First-principles data

compound  symmetry  case  method  remark  result
Mg2AsN3  Cmc21  As vacancy  r2SCAN with HSE06 band edges  further charges may be stable  unpaired electrons (charge +3) 0.00; unpaired electrons (charge +1) 0.00; unpaired electrons (charge -1) 0.00; unpaired electrons (charge -2) 1
CaFe2O4-type SrSc$_2$O$_4$  -  interstitial Sc  r2SCAN with HSE06 band edges  -  unpaired electrons (charge +3) 0.00; unpaired electrons (charge +2) 1; unpaired electrons (charge +1) 0.00; unpaired electrons (charge 0) 3
InAl2Sb3  Cc  Al vacancy, site 4a at 0.0 0.25 0.5  r2SCAN+rVV10 with HSE06 band edges  -  unpaired electrons (charge +1) 0.00; unpaired electrons (charge -1) 0.00; unpaired electrons (charge -2) 1; unpaired electrons (charge -3) 0.00
Sr$_2$ZnO$_3$  Pnma  Li substitutional on Zn  r2SCAN with HSE06 band edges  -  unpaired electrons (charge +1) 0.00; unpaired electrons (charge 0) 1; unpaired electrons (charge -1) 0.00
chalcopyrite CuBSe$_2$  -  antisite Se on the B sublattice  r2SCAN with HSE06 band edges  -  unpaired electrons (charge +1) 0.00; unpaired electrons (charge 0) 1; unpaired electrons (charge -1) 0.00; unpaired electrons (charge -2) 1; unpaired electrons (charge -3) 0.00
Cd$_2$ZnSe$_3$  Imm2  N substitutional on Se, 2b position, fractional coordinates 0, 0.5, 0.72  r2SCAN+rVV10 with HSE06 band edges  further charges may be stable  unpaired electrons (charge 0) 1; unpaired electrons (charge -1) 0.00
β-V$_2$O$_5$  P2$_1$/m  interstitial vanadium  r2SCAN+rVV10 with HSE06 band edges  -  unpaired electrons (charge +5) 0.00; unpaired electrons (charge +4) 1; unpaired electrons (charge +3) 0.00; unpaired electrons (charge +2) 3
MgCdTe$_2$  Pmc2$_1$  Li substitutional on Mg  r2SCAN+rVV10 with HSE06 band edges  -  unpaired electrons (charge +1) 0.00; unpaired electrons (charge 0) 1; unpaired electrons (charge -1) 0.00